{"formula": "MnCu4S5", "sg": "I-4", "case": "+1% biaxial strain in the (001) plane", "xc": "GGA-PBEsol", "remark": "doubtful: the smearing may have much effect on the result", "net moment [μB per atom]": 0.1}
{"formula": "MnO", "sg": "Cm, No. 8", "xc": "r²SCAN", "net moment [μB per atom]": 0.0}
{"formula": "WCo7", "sg": "Fm-3m", "xc": "GGA-PBEsol", "net moment [μB per atom]": 1.0}
{"formula": "K3CeAs2S8", "sg": "P21/c", "case": "on the lattice of K3CeP2S8", "xc": "r²SCAN", "net moment [μB per atom]": 0.1}
{"formula": "Ni5AuPt4", "sg": "P4/mmm, No. 123", "case": "spins ferromagnetic", "xc": "HISS", "net moment [μB per atom]": 0.7}
{"formula": "Sn2Fe2Ag4Se7S", "sg": "Pm, No. 6", "case": "at 2 GPa", "xc": "GGA-PBEsol", "net moment [μB per atom]": 0.0}
{"formula": "hexagonal EuCl3", "xc": "N12", "net moment [μB per atom]": 1.5}
{"formula": "MnCd3Te4", "sg": "R3m, No. 160", "case": "spins alternating (10-10) planes", "xc": "HSE", "net moment [μB per atom]": 0.0}
{"formula": "CoNb7", "sg": "Im-3m, No. 229", "xc": "HSE", "net moment [μB per atom]": 0.0}
{"formula": "NiScSb", "sg": "F-43m, No. 216", "case": "on the lattice of LuNiSb", "xc": "AM05+U", "net moment [μB per atom]": 0.0}
{"formula": "Co3Ge", "sg": "Cmcm, No. 63", "case": "spins ferromagnetic", "xc": "GGA-PBEsol", "net moment [μB per atom]": 0.7}
{"formula": "Rb2ReF6", "sg": "P-3m1", "xc": "AM05", "net moment [μB per atom]": 0.3}
{"formula": "MnAlO3", "sg": "R-3", "xc": "r²SCAN", "remark": "not the ground state", "net moment [μB per atom]": 0.8}
{"formula": "Mn3Si", "sg": "P63/mmc, No. 194", "xc": "LDA", "remark": "not the ground state", "net moment [μB per atom]": 0.2}
{"formula": "CoIrScGe", "sg": "F-43m, No. 216", "case": "at 20 GPa", "xc": "SCAN", "net moment [μB per atom]": 0.3}
{"formula": "Ni2Co3Y", "sg": "P6/mmm, No. 191", "case": "spins 120° order", "xc": "LDA", "net moment [μB per atom]": 0.0}
{"formula": "VO", "sg": "P-62m, No. 189", "case": "on the lattice of TiO", "xc": "r²SCAN", "remark": "doubtful", "net moment [μB per atom]": 0.3}
{"formula": "InFeLa2", "sg": "P4/mmm, No. 123", "xc": "AM05", "net moment [μB per atom]": 0.3}
{"formula": "SrFe2Se4", "sg": "I4/m", "case": "+2.4% biaxial strain in the (001) plane", "xc": "HSE", "net moment [μB per atom]": 0.9}
{"formula": "Al4Co3", "sg": "I4/mmm, No. 139", "xc": "OFR2", "net moment [μB per atom]": 0.4}
{"formula": "Ni4MnY2As3", "sg": "P-4m2, No. 115", "case": "on the lattice of Y2MnNi4P3", "xc": "GGA-PBEsol", "net moment [μB per atom]": 0.3}
{"formula": "Cr5RbS8", "sg": "C2/m, No. 12", "xc": "mTASK", "net moment [μB per atom]": 1.1}
{"formula": "NpPSe", "sg": "P4/nmm, No. 129", "xc": "r²SCAN", "net moment [μB per atom]": 1.2}
{"formula": "YMnFeGe2", "sg": "I-4m2", "case": "+1.5% biaxial strain in the (001) plane", "xc": "r²SCAN", "net moment [μB per atom]": 1.2}